crystal  symmetry  case  theory  remark  result
PtPd3  P-6m2  -  r²SCAN+D3(BJ)+SOC  -  density of states within about 0.2 eV of the Fermi level 1.826 states/eV per atom; mean Fermi velocity 2.585 10⁵ m/s
ZrMoN2  R-3, rhombohedral  V_Zr⁰ defect (site 2 of 2), periodic cell with 48 atoms  DFT (r2SCAN)  -  density of states within about 0.4 eV of the Fermi level 0.339 states/eV per atom
Ti5Co6Zn(001) surface  Immm, orthorhombic  t_film = 6.2 Å  PET-OMat-S (machine-learned potential)  -  surface energy 2.06 J/m²
ZrRuAl(10-10) surface  P-62m, hexagonal  t_film = 21.0 Å  hybrid DFT (HSE06)  -  computed band gap 0.00 eV
TiNi2Si6(10-10) surface  P-3m1, trigonal  t_film = 9.6 Å  HSEsol  -  work function 4.99 eV
MgHgTe2  P-4m2, tetragonal  H_i⁰ defect, 32-site supercell, all Δμ = 0 relative to the elemental phases  hybrid DFT (HSE06)  doubtful: it includes the strain energy of another functional's geometry  defect formation energy 1.54 eV
Hf2ZrS4Se2  P-3m1, trigonal  -  OFR2  -  computed widest gap near the Fermi level 0.289 eV; computed gap between filled and empty levels 0.289 eV
W2Ir9Pt  P4/mmm, tetragonal  W_Ir⁰ defect (site 3 of 4), periodic cell with 48 atoms  r²SCAN+SOC  -  density of states within about 0.4 eV of the Fermi level 0.652 states/eV per atom
Ru3Rh2CoAl6  Immm, orthorhombic  -  DFT (r2SCAN)  -  energy of formation -0.88 eV per atom
KPtO6I(11-20) surface  P312, trigonal  t_film = 7.8 Å  DFT (r2SCAN)  -  ionization potential 6.49 eV
AgZnPS4  I-4  (100) surface, 11.3 Å film  DFT (PBEsol)  -  surface energy 0.29 J/m²
Ti5Co4Al(110) surface  P4/mmm, tetragonal  t_film = 4.1 Å  MACE-MPA-0 (machine-learned potential)  -  surface energy 1.68 J/m²
CaMgAu2  P4/mmm, tetragonal  -  DFT (r2SCAN)  -  lattice constant a 3.439 Å; lattice constant c 6.912 Å
Mg3Ag2Ga9  C2/m  In substituting for Ag, 1 in 4  MACE-MPA-0 (machine-learned potential)  -  substitution energy 0.39 eV
AuBi2F12  P-1, triclinic  -  PET-MAD-S 1.6 (machine-learned potential)  doubtful: it includes the strain energy of another functional's geometry  energy of formation -1.76 eV per atom
Sr2CaI6  -  Se_I defect (next to 2 Ca and 1 Sr) in a sheet, 1 of 18 replaced  HSEsol  -  computed widest gap near the Fermi level 2.784 eV; computed gap between filled and empty levels 1.968 eV; net spin moment of the cell 1 μB; largest spin moment on one atom 0.614 μB
Ba3CaPd  R-3m  La substituting for Ca, 1 in 7  DFT (PBEsol)  -  substitution energy 1.13 eV
Sc2TiRu3Si3  Cm, monoclinic  As_Si defect (next to 3 Ru, 4 Sc and 2 Ti), 1 of 9 replaced  DFT (r2SCAN)  -  lattice constant a 6.761 Å; lattice constant b 11.61 Å; lattice constant c 3.439 Å; mean distance from the doped site to its 9 nearest neighbours 2.658 Å; change in volume per atom 0.749 %
La2NiIn10  I4/mmm  neutral In-on-La antisite, 26-atom cell  r²SCAN+SOC  doubtful  density of states within about 0.4 eV of the Fermi level 0.321 states/eV per atom
Nb4Pt5Ge5  P1, triclinic  V_Nb⁰ defect, periodic cell with 28 atoms  DFT (PBEsol)  doubtful: it relaxed to a cell whose proportions differ from the given one's by over 8%  computed gap between filled and empty levels 0.000 eV
SrAgBi(110) surface  F-43m, cubic  t_film = 7.5 Å  hybrid DFT (HSE06)  -  computed smallest direct gap 0.779 eV
Ca3La2(11-20) surface  R-3m, rhombohedral  t_film = 7.5 Å  r²SCAN+SOC  doubtful: it includes the strain energy of another functional's geometry  surface energy 0.68 J/m²
TiCoAl(10-10) surface  P6_3/mmc, hexagonal  t_film = 10.8 Å  DFT (PBEsol)  -  density of states within about 0.2 eV of the Fermi level 0.537 states/eV per atom
SnSi6C  Cm  (010) surface, 5.5 Å film  TM  -  ionization potential 4.91 eV